Computed values

| compound | symmetry | method | remark | highest Γ-point phonon frequency [cm-1] |
|---|---|---|---|---|
| NaTlSe₂ | P6̄m2 | GGA-PBEsol | without LO-TO splitting | 196 |
| NaScCdF₆ | P3 | SevenNet-l3i5 (machine-learned potential) | without LO-TO splitting | 446 |